Crystal & Case & Functional & Remark & Result \\
\hline
N_O with an additional H near the a-SiO2/a-InGaZnO4 interface, model 2 & 6.4 Å into the a-InGaZnO4 from interface 1 & HSE & one site in one model; the glass itself may hold the carrier; includes a wider rearrangement of the stack; an unsure charge correction; its depth differs with its charge; this method missed its lab check & +6/+5 trap level above the valence band edge of amorphous InGaZnO4 0.84 eV \\
C substituting for O near the a-Al2O3/a-InGaZnO4 interface & 0.1 Å into the a-InGaZnO4 from interface 2 & TASK & one site in one model; a metastable level in HSE06; includes a wider rearrangement of the stack; an unsure charge correction; its depth differs with its charge; the same calculation in HSE06 missed its lab check & +2/+1 trap level above the valence band edge of amorphous InGaZnO4 1.03 eV \\
Ga substituting for Hf near the a-HfO2/a-InGaZnO4 interface & within a-HfO2, 5.9 Å beyond interface 2, first shell of 7 O & r²SCAN & one site in one model; a metastable level in HSE06; the glass itself may hold the carrier; the same calculation in HSE06 missed its lab check & 0/-1 trap level above the valence band edge of amorphous InGaZnO4 0.36 eV \\